Computed values

Crystal, Symmetry, Method, G-modulus [GPa], E-modulus [GPa], measured
Li₂WO₆H₄, "C2/m, #12", r2SCAN+D4, 30, 75, -
Cu3Ta2O8, P-1, r2SCAN+U+rVV10, 60, 156, -
Mg₃YCa₃LiS₈, "R3̄m, #166", PBEsol, 41, 102, -
Zn2InGaO5, P63/mmc, r2SCAN, 57, 153, -
Ga₆ZnHg₂MgAs₆Se₄, "Pm, #6", r2SCAN+rVV10, 31, 81, -
V₄RbO₁₀, "P2₁/m, #11", r2SCAN, 18, 45, -
Ga₃Ir₂Ba₃, "Cmcm, #63", r2SCAN, 14, 38, -
Fe₁₄Ca₄O₂₅, "R32, #155", r2SCAN+U, 67, 177, -
Pt₃OsCo₄, "P6̄m2, #187", r2SCAN, 121, 314, -
W₂Ge, "P4/nmm, #129", r2SCAN, 160, 394, -
AlMoP₃O₁₂, "P2₁/c, #14", r2SCAN, 60, 138, -
tetragonal Nb₅Ge₃, -, PBEsol, 115, 289, -
ZrSrN₂, "R3̄m, #166", r2SCAN, 117, 283, -
ZnCd₃Te₂Se₂, "Pmn2₁, #31", r2SCAN+rVV10, 16, 43, -
SrMn₄P₆O₂₄, "R3̄, #148", r2SCAN+U, 63, 149, -
La3MnSi5, P-62c, r2SCAN, 60, 145, -
WCaO₄, "P2/c, #13", r2SCAN, 36, 95, "WCaO4 (I41/a): Young's modulus 96 GPa; WCaO4 (tetragonal, I41/a): shear modulus 37.18 GPa (295 K, Hill average of measured adiabatic single-crystal elastic constants)"
Co₂Fe, "I4/mmm, #139", r2SCAN, 120, 300, -
Cs2NiO4, Pnma, r2SCAN, 12, 32, -
NbTiS, "P4/nmm, #129", r2SCAN, 46, 111, -
Rh₂LiO₄ spinel, -, r2SCAN, 21, 60, -
Zr2Pd2N, P-3m1, r2SCAN, 46, 126, -
RuTc₂V₂Ti, "Cmmm, #65", r2SCAN, 127, 328, -
Tl₂GeO₃, "P2₁2₁2₁, #19", r2SCAN, 9, 21, -